* Mn3Ge (space group P63/mmc): AM05 (remark: doubtful: it includes the strain energy of another functional's geometry) enthalpy of formation -0.05 eV atom⁻¹